Computed values

crystal; space group; system; method; remark; result
gaseous Rh(iPr-amd); -; name: (N,N'-diisopropylacetamidinato)rhodium; ωB97M-V//ωB97X-D3(BJ); "a ground state's spin is unsure; spin-contaminated"; triplet energy relative to the singlet (without ZPE) 0.07 eV
methylated amorphous SiO₂ with 2.8 Si-CH₃/nm² and 1.4 OH/nm² (model of SiOCH); -; "reaction C-H* + RuO4 → C-(RuO4·H)* at a full inhibitor layer of methanesulfonic acid (bound by MeSO3H + OH* → CH3SO3* + H2O; 0.7 per nm²), A = 1.45 nm² per cell"; r²SCAN+rVV10; "one patch of a glass that a learned potential made; the slab may have a lower form"; "atoms-in-molecules (AIM) charge of the reacting C atom at the transition state -0.83 e; atoms-in-molecules (AIM) charge of the reacting H atom at the transition state 0.44 e"
amorphous InGaZnO4 of low density (5.24 g/cm³); -; "In atom (with a share of the trapped electrons; neighbours O at 2.12, 2.20, 2.30 and 2.44 Å; nearest metal Zn at 2.60 Å; 1.69 Å from the defect) at an O vacancy (charge 0; the missing O was bonded to 1 In, 1 Ga and 1 Zn; nearest metals Zn at 1.7 Å, In at 1.7 Å, Ga at 2.8 Å, In at 3.1 Å and Ga at 3.3 Å)"; HSE06 ΔSCF on r²SCAN geometries; "not checked against measurements; a learned potential made the glass"; In 3d core-level shift (CLS) from the mean In binding energy in the pristine film -0.42 eV
gaseous Nb(NtBu)Cl⁻; -; quartet, anion of: (tert-butylimido)chloroniobium; ωB97X-D3(BJ); a ground state's spin is unsure; "Nb–N interatomic distance 1.802 Å; Nb–Cl interatomic distance 2.476 Å; angle Cl-Nb-N 156 degrees"
W(110) (clean surface); -; "In atom (in CH3In; bonded to C, and to 4 W of the surface) of reacted InMe3 (split into CH3In (on W) and 2 × CH3 (on W)), adsorption density 0.88 nm⁻²"; RPBE ΔSCF on r²SCAN+rVV10 geometries; "not checked against measurements; other products may be lower"; core-level In 3d5/2 binding-energy shift (relative to In bonded to 3 C in gaseous InMe3, after adding the adsorbate-free surface's work function) -2.20 eV
N2 adsorbed on Rh(111) precovered with 4.0 NH per nm²; -; 1.01 nm² cell; rev-vdW-DF2; this method missed its lab check on clean surfaces; "adsorption energy (negative values indicate binding) -0.56 eV; ΔE_ads relative to the clean surface (positive = weaker adsorption) 0.07 eV"
α-Si₃N₄; No. 159; point defect Au_Si, substituting at Wyckoff site 6c with 4 N around it at a mean 1.74 Å, best-case growth environment for doping, Au at 0 eV and Si at -1.6 eV versus their elemental reservoirs; r²SCAN with HSE06 band edges; not checked against measurements; "formation energy in the +2 charge state with the Fermi level at the valence band maximum 7.50 eV; formation energy in the +1 charge state with the Fermi level at the valence band maximum 7.70 eV; formation energy in the 0 charge state with the Fermi level at the valence band maximum 8.64 eV; formation energy in the -1 charge state with the Fermi level at the valence band maximum 10.66 eV; formation energy in the -2 charge state with the Fermi level at the valence band maximum 13.53 eV; defect formation enthalpy with the Fermi energy at midgap 7.39 eV"
diamond cubic Si; Fd-3m; interstitial Hf, charge +1, spin 3/2, about Td symmetry, nucleus: Si with 4 Si at 2.35 to 2.36 Å, 6.1 Å from the atom with the most spin, mean of 24 alike; DD-PBE0 on HSE06 geometries; the isotropic part lacks core polarization; "²⁹Si a_iso -2.49 MHz; anisotropic ²⁹Si hyperfine constant b (A∥ = a + 2b) -0.29 MHz"
hydrogenated amorphous silicon carbide (a-SiC:H, 42 at.% H, Si₄₀C₄₄H₆₀ cell); -; reaction Si-CH3 + H2 → Si-H + CH4 of one molecule with one Si-CH3 bond, at one 1.89 Å bond picked for a low transition state, with the attacked Si bonded to 3 C and 1 Si, and the leaving C to 3 H and 1 Si at angles of 107°, 107° and 119° to the bond, at the transition state; r²SCAN+rVV10; "the glass is a bond-switching model; other bonds change too"; "partial-Hessian imaginary frequency (remaining host atoms fixed) 1366 cm^-1; Si–C distance for the scissile bond (attacked to departing atom) 2.27 Å; Si–H attack distance (target atom to the attacking atom of the molecule) 1.72 Å; internuclear distance r between the attacking and transferred H atoms of the molecule 1.11 Å; distance between the leaving C and the transferred H 1.35 Å"
amorphous In-Ga-Zn oxide (In:Ga:Zn = 2:1:2); -; "Zn atom (bonded to 3 O; to 4 O without the defect; 3.78 Å from the defect) at an O vacancy holding one H (charge -1; as H on metal; the missing O was bonded to 2 In and 2 Zn; nearest metals Zn at 2.0 Å, In at 2.1 Å, In at 2.3 Å, Zn at 2.4 Å and Ga at 2.7 Å)"; r2SCAN meta-GGA; "such values missed their lab check; a learned potential made the glass; it may ionize in a larger cell; metals trap two of the electrons, and in HSE06 such forms are almost never as stable as charge +1"; "⁶⁷Zn NQCC (C_Q) -15.5 MHz; ηQ 0.16"
hydroxylated monoclinic ZrO2(-111), with 4.5 bridging OH per nm²; -; "tricarbonyl(trimethylenemethane)ruthenium adsorbed on a full inhibitor layer of (dimethylamino)trimethylsilane (bound by SiMe3(NMe2) + H* → SiC3H9* + C2H7N; 3.0 per nm²), 1.33 nm² cell"; ωB97M-V//r²SCAN+rVV10; not checked against measurements; molecular adsorption energy (negative if bound) -0.50 eV
amorphous Si₂N₂O surface with 1.7 NH₂/nm², 3.4 OH/nm² and 3.4 NH/nm²; -; etch step (*NH)2(*O)SiF + HF(g) + HF(g) → (*NH)(*O)SiF2 + *NH2 + HF(g) (HF breaking the Si-N back bond, with a second HF as the proton's relay), reactant geometry at the Si center: r(Si-F) = 1.59 Å, r(Si-O) = 1.64 Å, r(Si-N) = 1.69, 1.71 Å, the 1.71 Å bond dissociates, in-plane cell area 1.18 nm²; HSE06-D3(BJ)//r²SCAN+rVV10; "one patch of a glass that a learned potential made; one site of one small amorphous model; the surface is metastable, as it has a lower form"; "calculated E_gap (thin slab, incl. surface states, before reaction) 5.19 eV; E_HOMO (slab, before reaction, vs. vacuum) -6.20 eV; lowest unoccupied level of the slab relative to the vacuum level before reaction -1.01 eV"
gaseous SiMe2(vinyl); -; name: dimethyl(vinyl)silicon; PBE0-D3(BJ)//ωB97X-D3(BJ); not checked against measurements; "vertical ionization potential 7.09 eV; AIE 6.19 eV; E(neutral) − E(anion) with both at the neutral equilibrium geometry 0.41 eV; adiabatic electron affinity (AEA) 0.87 eV; vertical detachment energy of the anion 1.41 eV"
GaPtLi₂; No. 216; -; RPBE + Boltzmann transport; the same calculation in r2SCAN missed its lab check; "intrinsic (phonon-limited) resistivity ρ at 295 K 9.73 μΩ-cm; intrinsic (phonon-limited) resistivity ρ at 373 K 12.5 μΩ-cm; intrinsic (phonon-limited) resistivity ρ at 673 K 23.0 μΩ-cm"
shorted capacitor of polar (Pca21) Hf0.5Zr0.5O2 (001) on Ti-ended TiN(111) and under W(110); -; 8 cation planes thick, ordered alloy, rock-salt TiN and bcc W strained to fit the film, abrupt single-domain model, polarization counted from cubic fluorite; spin-polarized r²SCAN+rVV10 on geometries relaxed without spin; not checked against measurements; energy difference between the two polarisation directions (upward minus downward) -0.83 J/m2
gaseous V(O)Et3; -; -; PBE0-D3(BJ); -; "dipole moment 2.76 D; HOMO level -7.49 eV; calculated HOMO/LUMO gap, ΔEH-L 5.68 eV; ZPE correction to the electronic energy 511.4 kJ mol⁻¹; S⦵(298 K) 476 J/(mol K); ω of the strongest IR band (harmonic) 1113 cm^-1"
the reaction SiH2OC(CH3)(CHC(CH3)(O))* → SiHOC(CH3)(CHC(CH3)(O))* + H* on Mo(110); -; -; rev-vdW-DF2; this method missed its lab check; forward activation barrier from the adsorbed reactant 0.09 eV
a single F adatom on Co(0001); -; -; RPBE; -; "adatom–Co bond length (shortest) at the lowest-barrier diffusion transition state 2.03 Å; zTS − z_top(clean) for the lowest-barrier hop 1.64 Å; QTAIM (Bader) charge at the saddle point of the lowest-barrier hop -0.69 e; abs(ms) of the adatom from Hirshfeld partitioning, saddle point of the lowest-barrier hop 0.10 μB"
interstitial oxygen in amorphous gallium zinc oxide (Ga:Zn = 2:1); -; peroxide configuration when the defect charge is 0, one O coordinated by Ga (1.90 Å) and two Zn (2.15, 2.31 Å), the other by two Zn (2.01, 2.04 Å), Fermi energy at the conduction band edge, relative to ½O₂; HISS; "a learned potential made the glass; not checked against measurements, and a related check on crystals missed; one site in one model"; "defect formation energy, q = 0 0.96 eV; defect formation energy, q = -2 -2.94 eV"
fluorinated rutile TiO2(110), with 5.2 terminal F and 5.2 bridging F per nm²; -; etch step *TiF2 + HF(g) → *TiF2-F + H (on 1 O) (HF splitting its H-F bond), at a site where one Ti atom starts bonded to O at 1.86, O at 1.90, O at 1.90, O at 2.02, F at 1.97, F at 1.97 Å, 1.15 nm² cell; HSE06-D3(BJ)//r²SCAN+rVV10; "not checked against measurements; sensitive to the slab's thickness; the surface is metastable, as it has a lower form"; "activation energy from the adsorbed state 1.22 eV; transition-state energy vs. reactants at infinite separation 0.98 eV; reverse reaction barrier 0.36 eV; overall barrier height, max(Ej − Ei) for state j after state i 1.22 eV"
the transition state of the gas-phase ligand exchange WF6 + TiCl4 → WClF5 + TiCl3F; -; singlet path, step 2 of 2; ωB97X-D3(BJ); -; "Ti–F separation for the bond created by the reaction 2.02 Å; Ti-F MBO (bond formed on reaction) 0.38"
gaseous MoCl5(NCO)⁺; -; doublet, rearranged, cation of: pentachloro(isocyanato)molybdenum; ωB97X-D3(BJ); -; "minimum internuclear distance r_min(Mo–Cl) 2.181 Å; Mo–N interatomic distance 1.847 Å"
aqueous [In(NO3)(OH)(H2O)4]⁺; -; "octahedral, singlet, ligand bound by 1 O; ligand, in any protonation state: nitrate"; ωB97M-V/SMD//B3LYP-D4 with 12 explicit outer waters; -; total IAO charge on the outer water molecules 0.41 e
HfN; No. 225; (110) slab, 16.0 Å thick slab, stepped cleavage, 4.52 × 6.40 Å surface cell, Hf atom 1.53 Å below the topmost atom; r2SCAN meta-GGA; r2SCAN probably overstates the clean faces' magnetism; "net Bader charge 1.75 e; nearest Hf–N separation 2.189 Å; atomic magnetic moment 0.18 μB"
zinc-blende GaP; No. 216; point defect Gaᵢ, ground-state structure at each charge state q; r2SCAN meta-GGA; not checked against measurements; "(2+/1+) defect level above the top of the valence band 0.31 eV; ∂(ε(+2/+1) − E_VBM)/∂P -20 meV/GPa; pressure derivative of the (+2/+1) level depth below the conduction-band minimum 1 meV/GPa"
nitrogen substituting for oxygen in amorphous indium gallium zinc oxide (In:Ga:Zn = 2:1:3); -; O site originally coordinated by Ga (1.87 Å) and three Zn (1.97, 2.02 and 2.20 Å); HSE06 hybrid DFT; "a learned potential made the glass; not checked against measurements, and a related check on crystals missed; one site in one model"; (1+/1-) defect level above the top of the valence band 1.47 eV
ZrKS₂; No. 166; after r2SCAN structural relaxation; HSE06 hybrid DFT; the lattice has imaginary phonons at 295 K in one or more functionals; "Sharvin conductance per unit area through the (0001) plane 0.102 ×10¹⁵ S/m²; Sharvin conductance per unit area through the (10-10) plane 0.465 ×10¹⁵ S/m²; Sharvin conductance per unit area through the (11-20) plane 0.461 ×10¹⁵ S/m²; Sharvin conductance per unit area through the (10-11) plane 0.460 ×10¹⁵ S/m²"
*Cu(CH₃) → *Cu + *CH₃ on Cu(111); -; -; harmonic transition-state theory on RPBE//rev-vdW-DF2; -; "log10 kf(200 °C) in s⁻¹ 4.6; log10 kf(300 °C) in s⁻¹ 5.9; log10 kf(400 °C) in s⁻¹ 6.8; log10 kb (s⁻¹ per site, unit coverages) at 300 °C 11.1"
gas-phase reaction Rh(hfac)3 + NH3 → Rh(NH2)(hfac)2 + Hhfac; -; hfac: hexafluoroacetylacetonato; ωB97M(2)//PBE0-D3(BJ); not checked against measurements; reaction enthalpy at 298 K 161.2 kJ mol⁻¹
4H-SiC; No. 186; nearest-neighbor C_Si–Cᵢ pair, 4H polytype, charge state +2, point group Cs; r2SCAN meta-GGA; -; "minimum C-C bond distance at the defect site 1.401 Å; net integrated spin magnetization 0 μB"
amorphous Ga2O3; -; "O atom (bonded to 3 Ga; 3.53 Å from the defect) at interstitial H (charge -1; as a hydroxyl; nearest metals Ga at 2.0 Å, Ga at 2.5 Å, Ga at 2.5 Å, Ga at 3.1 Å and Ga at 3.7 Å)"; r2SCAN meta-GGA; "such values missed their lab check; a learned potential made the glass; metals trap two of the electrons, and in HSE06 such forms are almost never as stable as charge +1"; "¹⁷O C_Q 4.46 MHz; ηQ 0.58"
bixbyite In2O3; Ia-3; Ru on In's site, in its lowest form at each charge; DD-r²SCAN; "the supercell may bias an open shell's anisotropy; a doubtful electronic state; not checked against measurements"; "formation energy sensitivity to equibiaxial tensile strain in the (001) plane for the defect with charge 0, ∂E_form/∂ε 58 meV/%; dE_f/dε for uniaxial stress ∥ [110] (ε > 0 in tension, q = 0, min. over orientations) 15 meV/%; highest slope of formation energy vs. tensile strain among defect orientations, uniaxial stress along [110], charge 0 25 meV/%"